According to PBEsol, the (001) surface of MgRh2Si [Cmcm] (7.0 Å film) has a density of states within about 0.2 eV of the Fermi energy of 0.454 states/eV per atom. According to r²SCAN, a (110) film of MgScRhPd (about 11 Å thick, with Li for the outermost Mg) has a density of states within about 0.2 eV of the Fermi energy of 0.424 states/eV per atom. According to r²SCAN, 1T-NbTe2 [P-3m1] has a density of states within about 0.2 eV of the Fermi energy of 0.614 states/eV per atom and a mean Fermi velocity ⟨v_F⟩ of 4.640 10⁵ m/s. At the WC level, the (100) face of Sc3Pd7 [C2/m] (21.1 Å thick film) shows a density of states within about 0.2 eV of the Fermi energy of 0.355 states/eV per atom. At the PBEsol level, the (101) face of PtAuSn4 [P4/mmm] (15.2 Å thick film) (remark: doubtful) shows a density of states within about 0.2 eV of the Fermi energy of 0.467 states/eV per atom. According to r²SCAN, the (10-10) face of Y3Ag3Si2Ge [P-62m] (12.1 Å thick film) has a density of states within about 0.2 eV of the Fermi energy of 0.211 states/eV per atom. According to LDA, the (110) surface of PdNiIn2 [Fm-3m] (9.0 Å film) has a density of states within about 0.2 eV of the Fermi energy of 0.475 states/eV per atom. At the PBEsol level, the (001) face of bcc V (7.4 Å thick film) shows a density of states within about 0.2 eV of the Fermi energy of 1.078 states/eV per atom. At the HSE06 level, the (10-10) face of Mg3Y3Au2Ga [P-62m] (19.7 Å thick film) (remark: doubtful) shows a density of states within about 0.2 eV of the Fermi energy of 0.532 states/eV per atom. At the HSE06 level, the (100) surface of MoCoNi2Si5 [I-4m2] (3.8 Å film) shows a density of states within about 0.2 eV of the Fermi energy of 0.533 states/eV per atom. At the WC level, the (100) face of MgPdGa [I4mm] (4.9 Å thick film) (remark: doubtful) shows a density of states within about 0.2 eV of the Fermi energy of 0.460 states/eV per atom. According to LDA, a (11-20) film of BaAuGa2 (about 9 Å thick (on the ordered crystal's own axes), with Cd for the outermost Ga) has a density of states within about 0.2 eV of the Fermi energy of 0.618 states/eV per atom. At the HSE06 level, the (101) face of Ti2Ni2Ga [P4/mbm] (9.6 Å thick film) shows a density of states within about 0.2 eV of the Fermi energy of 0.428 states/eV per atom. According to N12, a (10-10) film of CaPtAl (about 12 Å thick (on the ordered crystal's own axes), with Mg for the outermost Ca) (remark: doubtful) has a density of states within about 0.2 eV of the Fermi energy of 0.452 states/eV per atom. At the LDA level, a thin (100)-oriented layer of Pt2AgZn2 (about 7 Å thick, orientation given in the ordered crystal's axes, with nickel in place of the outermost platinum) shows a density of states within about 0.2 eV of the Fermi energy of 0.432 states/eV per atom. At the r²SCAN-L level, Ti5NiGa4 [P4/mmm] shows a density of states within about 0.2 eV of the Fermi energy of 0.791 states/eV per atom. According to optB88-vdW, the (001) face of YRuO4 [P2_1/c] (7.2 Å thick film) has a density of states within about 0.2 eV of the Fermi energy of 0.418 states/eV per atom. According to PBEsol, a (110) film of TiTe4 (about 14 Å thick, with S for the outermost Te) (remark: doubtful) has a density of states within about 0.2 eV of the Fermi energy of 0.328 states/eV per atom. According to PBEsol, a thin (101)-oriented layer of WRh3Al2 (~11 Å slab cut parallel to {301} of the tetragonal parent structure, with Ga occupying the outermost Al sites) has a density of states within about 0.2 eV of the Fermi energy of 0.496 states/eV per atom. According to r²SCAN, the (11-20) face of Ta2MoCrN4 [P-6m2] (5.7 Å thick film) has a density of states within about 0.2 eV of the Fermi energy of 0.325 states/eV per atom and an electron spin polarization in an energy window around E_F of 20.93 %. According to r²SCAN, Nb3W [R-3m] has a density of states within about 0.2 eV of the Fermi energy of 1.108 states/eV per atom and a mean Fermi velocity ⟨v_F⟩ of 5.711 10⁵ m/s. According to HSE06, the (100) face of CaNiSiGe2 [I4mm] (6.3 Å thick film) (remark: doubtful) has a density of states within about 0.2 eV of the Fermi energy of 0.355 states/eV per atom. At the WC level, the (110) face of Cs2KNiF6 [Fm-3m] (12.5 Å thick film) shows a density of states within about 0.2 eV of the Fermi energy of 0.586 states/eV per atom, an electron spin polarization in an energy window around E_F of -36.69 % and a maximum local spin moment of 1.936 μB. At the LDA level, the (100) face of Ta5Ru [C2/m] (9.7 Å thick film) shows a density of states within about 0.2 eV of the Fermi energy of 1.052 states/eV per atom.